We ran GGA-PBEsol on orthorhombic Si$_{4}$TaTi$_{3}$ [Pmmm, no. 47] and found that its average DOS within approximately ±0.4 eV of the Fermi level is 0.581 states/eV per atom.

When the rhombohedral ordered Mg$_{0.5}$Zn$_{0.5}$O (11$\bar{2}$0) surface [R3m, no. 160] (4.8-Å-thick slab) is calculated with GGA-PBE, the ionization potential is 5.46 eV.